| crystal | system | theory | W–O_LG distance (LG: leaving group) [Å] |
|---|---|---|---|
| the intermediate in the aqueous cleavage of the W-O bond of WO2(OH)-OWO2OH (a cluster model of WO3) by H3PO4 | 6 further explicit waters, etchant at 1 mol/L, a path on which the metal first binds the new group; at this point: with the bond whole and a new group other than water on the metal | B3LYP-D4/C-PCM | 1.896 |